Simulation summary

[optB88-vdW//rev-vdW-DF2] conversion of the ring species cyclo[C(CH2CH3)(O)CHCHCHCH]* to cyclo[C(CH2CH3)(O)CHCCHCH]* with release of H* onto Ir(100) (remark: the same calculation in rev-vdW-DF2 missed its lab check): barrier height from the adsorbed reactant to the transition state = 1.00 eV
[optB88-vdW//rev-vdW-DF2] ligand-release step Mo((CH3)3CN)2(N(CH3)2)2_ads → Mo((CH3)3CN)2(N(CH3)2)_ads + N(CH3)2_ads on H-precovered Mo(321) (7.8 H per nm²), A = 1.67 nm² (remark: the same calculation in rev-vdW-DF2 missed its lab check on clean surfaces' barriers; the barrier may be far too high, as the path may not begin at the reactant's lowest pose; the saddle has no imaginary mode on a rigid slab): barrier height from the adsorbed reactant to the transition state = 0.47 eV, ETS relative to the gas-phase reactant = -3.60 eV, ΔΔE_TS (covered − clean, each vs. gas phase) = 0.78 eV
[rev-vdW-DF2] Ti5Si3(0001), Si/Ti-terminated: cyclo[CH(SiCl3)CHCHCHCH]* → cyclo[CH(SiCl2)CHCHCHCH]* + Cl* (remark: this method missed its lab check; the program warned about an electronic state): barrier height from the adsorbed reactant to the transition state = 0.49 eV, ETS relative to the gas-phase reactant = -1.81 eV
[optB88-vdW//rev-vdW-DF2] decomposition of surface-bound HCOOH to surface-bound HCOO and H on Ru(0001) with 2.0 coadsorbed CH2CHCHCH2 per nm², A = 1.02 nm² (remark: the same calculation in rev-vdW-DF2 missed its lab check on clean surfaces' barriers): barrier height from the adsorbed reactant to the transition state = 0.12 eV, Ea of the reverse step, with the products adsorbed apart as the reference = 1.10 eV, ΔΔE_TS (covered − clean, each vs. gas phase) = -0.30 eV
[rev-vdW-DF2] the reaction CoCp(CO)2* → Co(CO)2* + (Cp)* on Si-terminated CoSi2(111) precovered with 2.0 (Cp) per nm², 1.49 nm² cell (remark: this method missed its lab check on clean surfaces' barriers; the layer rearranges into a higher form than its reference, and a lower one may exist; the search may have missed a lower arrangement of the layer; DFT didn't follow the whole path): barrier height from the adsorbed reactant to the transition state = 1.31 eV
[r2SCAN+rVV10//rev-vdW-DF2] reaction SiHCl3* → SiCl3* + H* on Si-terminated MnP-type RhSi(011) (axes b < a < c) precovered with 3.8 PF3 per nm², A = 1.58 nm² (remark: the same calculation in rev-vdW-DF2 missed its lab check on clean surfaces' barriers): barrier height from the adsorbed reactant to the transition state = 0.22 eV, ETS relative to the gas-phase reactant = -0.25 eV
[RPBE//rev-vdW-DF2] Al–I bond scission in AlI* to give Al* and I* on Al-terminated NiAl(100): barrier height from the adsorbed reactant to the transition state = 0.56 eV, ETS relative to the gas-phase reactant = -1.99 eV
[r2SCAN+rVV10//rev-vdW-DF2] cyclo[CH(SiH2)CHCHCHCH](ad) → C5H5(ad) + SiH2(ad) reaction on the Si termination of HfSi(210) (unit cell with b < c < a) (remark: the same calculation in rev-vdW-DF2 missed its lab check): barrier height from the adsorbed reactant to the transition state = 0.40 eV
[optB88-vdW//rev-vdW-DF2] dissociation of SiH2I2* into SiHI2* and H* on the Si-terminated NbSi2(10-12) surface precovered with 13.7 Si atoms/nm², A = 1.53 nm² (remark: the same calculation in rev-vdW-DF2 missed its lab check on clean surfaces' barriers; the layer has a lower arrangement that the search missed): barrier height from the adsorbed reactant to the transition state = 0.58 eV, Ea of the reverse step, with the products adsorbed apart as the reference = 1.51 eV, ETS relative to the gas-phase reactant = -0.19 eV
[optB88-vdW//rev-vdW-DF2] elementary step ZrHI3* → ZrI3* + H* on D0₂₃-type ZrAl3(110) with Al termination (remark: the same calculation in rev-vdW-DF2 missed its lab check): barrier height from the adsorbed reactant to the transition state = 0.55 eV
[RPBE//rev-vdW-DF2] reaction Hf(cyclo[CCHCHCHCH])CpCl2* → HfCpCl2* + cyclo[CCHCHCHCH]* on Hf/N-terminated HfN(100) (remark: the saddle is mainly another motion than the bond's breaking): barrier height from the adsorbed reactant to the transition state = 0.92 eV
[optB88-vdW//rev-vdW-DF2] reaction HI* → H* + I* on Al-terminated Al3Ti(110) precovered with 6.4 I per nm², A = 1.4 nm² (remark: the same calculation in rev-vdW-DF2 missed its lab check on clean surfaces' barriers; the layer has a lower arrangement that the search missed): barrier height from the adsorbed reactant to the transition state = 0.75 eV, ETS relative to the gas-phase reactant = 0.41 eV, ΔΔE_TS (covered − clean, each vs. gas phase) = 0.76 eV
[RPBE//rev-vdW-DF2] reaction Al(N(CH3)2)3* → Al(N(CH3)2)2* + N(CH3)2* on Al/Cu-terminated η2-CuAl(001) (axes b < c < a): barrier height from the adsorbed reactant to the transition state = 0.78 eV, ETS relative to the gas-phase reactant = -0.56 eV
[optB88-vdW//rev-vdW-DF2] reaction Rh(EtCp)(chd)* → Rh(EtCp)* + chd* on Rh(211) precovered with 7.9 O per nm², 1.78 nm² cell, chd: 1,3-cyclohexadiene (remark: the same calculation in rev-vdW-DF2 missed its lab check on clean surfaces' barriers; the layer rearranges into a higher form than its reference, and a lower one may exist; an adsorbate's ring lies on the surface, and has nearly left its metal): barrier height from the adsorbed reactant to the transition state = 0.02 eV
[r2SCAN+rVV10//rev-vdW-DF2] reaction Ni(iPr-amd)2* → Ni(CH3CH(CH3)NC(CH2)NCH(CH3)CH3)(iPr-amd)* + H* on Ni/Si-terminated NiSi(111) precovered with 3.9 Cl per nm², 1.54 nm² cell, iPr-amd: N,N'-diisopropylacetamidinate (remark: the same calculation in rev-vdW-DF2 missed its lab check on clean surfaces' barriers; the surface itself rearranges; the layer rearranges into a higher form than its reference, and a lower one may exist; an adsorbed state may be short-lived; the saddle has no imaginary mode on a rigid slab; the search may have missed a lower arrangement of the layer): barrier height from the adsorbed reactant to the transition state = 1.45 eV
[r2SCAN+rVV10//rev-vdW-DF2] reaction Cu(iPr-amd)* → Cu(CH3CH(CH2)NC(CH3)NCH(CH3)CH3)* + H* on Al-terminated θ-CuAl2(001) precovered with 16.4 H per nm², 1.83 nm² cell, iPr-amd: N,N'-diisopropylacetamidinate (remark: the same calculation in rev-vdW-DF2 missed its lab check on clean surfaces' barriers; the surface itself rearranges; the layer rearranges into a higher form than its reference, and a lower one may exist; may include a further rebuilding of the surface): barrier height from the adsorbed reactant to the transition state = 1.92 eV, ΔΔE_TS (covered − clean, each vs. gas phase) = 0.65 eV
[rev-vdW-DF2] the reaction Mo(C6H6)2* → Mo(C6H6)* + C6H6* on Mo/N-terminated β-Mo2N(001) (remark: this method missed its lab check; an adsorbed state has a lower form, perhaps behind a barrier; the path may rise further; a lower path, on which other bonds change too, may exist; only an estimate, as no saddle converged): barrier height from the adsorbed reactant to the transition state = 1.25 eV
[r2SCAN+rVV10//rev-vdW-DF2] the reaction Al(Cp)* → Al* + (Cp)* on Al/Ru-terminated RuAl(110) (remark: the same calculation in rev-vdW-DF2 missed its lab check; an adsorbate's ring lies on the surface, and has nearly left its metal; the slab's lower magnetic state isn't used): barrier height from the adsorbed reactant to the transition state = 0.32 eV
[rev-vdW-DF2] reaction Al(C2H5)2(Cp)* → Al(C2H5)2* + (Cp)* on Al/Rh-terminated RhAl(110) (remark: this method missed its lab check; an adsorbate's ring lies on the surface, and has nearly left its metal): barrier height from the adsorbed reactant to the transition state = 0.66 eV
[rev-vdW-DF2] SiH2I2(ads) → SiHI2(ads) + H(ads) on TaSi2(10-12) (Si termination, I precoverage 6.5 nm⁻²), A = 1.53 nm² (remark: this method missed its lab check on clean surfaces' barriers; the surface itself rearranges; an adsorbed state may be short-lived; it may split as it lands; the barrier may be far too high, as the path may not begin at the reactant's lowest pose; the search may have missed a lower arrangement of the layer; a lower path, on which other bonds change too, may exist): barrier height from the adsorbed reactant to the transition state = 2.26 eV
[RPBE//rev-vdW-DF2] cleavage of one H atom from adsorbed C2H2 to form CHC* and H* on the Sc/Si termination of ScSi(010) (axes chosen so that c < a < b): barrier height from the adsorbed reactant to the transition state = 0.95 eV, ETS relative to the gas-phase reactant = -0.45 eV
[optB88-vdW//rev-vdW-DF2] reaction SiH2Cl2* → SiH2Cl* + Cl* on Ni-terminated δ-Ni2Si(100) (axes b < a < c) precovered with 5.7 Cl per nm², A = 1.05 nm² (remark: the same calculation in rev-vdW-DF2 missed its lab check on clean surfaces' barriers; the layer rearranges into a higher form than its reference, and a lower one may exist; the barrier may be too high, as the path starts above the reactants' lowest state): barrier height from the adsorbed reactant to the transition state = 0.77 eV
[optB88-vdW//rev-vdW-DF2] H loss from cyclic CH2CH2CH2CH2CH* to cyclic CH2CH2CH2CHCH* and adsorbed H on Al-terminated Ni2Al3(10-11) (remark: the same calculation in rev-vdW-DF2 missed its lab check): barrier height from the adsorbed reactant to the transition state = 1.06 eV
[RPBE//rev-vdW-DF2] elementary reaction cyclo[CH2CH2CH2CH2CH2]_ads → cyclo[CH2CH2CH2CH2CH]_ads + H_ads over Mo/Si-terminated tetragonal-phase MoSi2(110) (remark: the reactant is unbound in this method, so this means little): barrier height from the adsorbed reactant to the transition state = 1.27 eV